Computed values

## GaAlO3 (space group Pna21)
DFT (r2SCAN) results
calculated density: 5.00 g/cm^3
energy relative to the most stable decomposition products: 27 meV/atom
cohesion energy: 5.66 eV atom⁻¹

## SrWO4 (space group I41/amd)
r2SCAN+rVV10 results
calculated density: 5.58 g/cm^3
energy relative to the most stable decomposition products: 67 meV/atom
cohesion energy: 6.48 eV atom⁻¹
experiment: SrWO4 (tetragonal, I41/a): density = 6.372 g/cm³ (X-ray)

## α-Ga4GeO8
DFT (r2SCAN) results
calculated density: 5.65 g/cm^3
energy relative to the most stable decomposition products: 1 meV/atom
cohesion energy: 4.94 eV atom⁻¹

## ScIrTe (space group F-43m)
DFT (r2SCAN) results
calculated density: 9.68 g/cm^3
energy relative to the most stable decomposition products: 76 meV/atom
cohesion energy: 5.49 eV atom⁻¹
density of states at the Fermi level: 0.00 per eV per atom

## Co3OsIr2 (space group P-62m)
DFT (r2SCAN) results
calculated density: 16.40 g/cm^3
cohesion energy: 6.02 eV atom⁻¹
density of states at the Fermi level: 0.72 per eV per atom

## Na4Ta3B8 (space group P-3m1)
DFT (r2SCAN) results
calculated density: 6.02 g/cm^3
cohesion energy: 5.59 eV atom⁻¹
density of states at the Fermi level: 0.231 per eV per atom

## Mn2O(AsO4) (space group Pnnm)
r2SCAN+U results
calculated density: 3.94 g/cm^3
energy relative to the most stable decomposition products: -6 meV/atom

## Hf4SbN4Te (space group P2/m)
DFT (r2SCAN) results
calculated density: 10.35 g/cm^3
energy relative to the most stable decomposition products: 48 meV/atom
cohesion energy: 6.48 eV atom⁻¹
density of states at the Fermi level: 0.11 per eV per atom

## Ca2InNb3O10 (space group P21)
DFT (r2SCAN) results
calculated density: 4.64 g/cm^3
energy relative to the most stable decomposition products: 59 meV/atom
cohesion energy: 6.29 eV atom⁻¹

## CaAu(BF4)F6 (space group R-3)
r2SCAN+rVV10 results
calculated density: 4.41 g/cm^3
energy relative to the most stable decomposition products: 13 meV/atom
cohesion energy: 4.07 eV atom⁻¹

## Li2Ni31O32 (space group Cmmm)
r2SCAN+U results
calculated density: 6.59 g/cm^3
energy relative to the most stable decomposition products: 27 meV/atom

## In (space group I-43d)
r2SCAN+rVV10 results
calculated density: 7.39 g/cm^3
energy relative to the most stable decomposition products: 8 meV/atom
cohesion energy: 2.65 eV atom⁻¹
density of states at the Fermi level: 0.45 per eV per atom
experiment: In (I4/mmm): cohesive energy = 2.52 eV per atom (0 K); In (tetragonal, I4/mmm): density = 7.286 g/cm³

## Pd8Be7Zn (space group Pm-3m)
DFT (r2SCAN) results
calculated density: 8.82 g/cm^3
energy relative to the most stable decomposition products: 34 meV/atom
cohesion energy: 4.35 eV atom⁻¹
density of states at the Fermi level: 0.45 per eV per atom

## GaS (space group R-3m)
DFT (r2SCAN) results
calculated density: 3.75 g/cm^3
energy relative to the most stable decomposition products: 5 meV/atom
cohesion energy: 3.67 eV atom⁻¹
experiment: GaS (P63/mmc): density = 3.86 g/cm³ (298 K)

## C49-TiSi2
DFT (r2SCAN) results
calculated density: 4.07 g/cm^3
cohesion energy: 5.21 eV atom⁻¹
density of states at the Fermi level: 0.238 per eV per atom
experiment: density = 3.9 g/cm³ (C49)

## CeGe24Si11O72 (space group P2)
DFT (r2SCAN) results
calculated density: 3.38 g/cm^3
energy relative to the most stable decomposition products: 94 meV/atom
cohesion energy: 5.41 eV atom⁻¹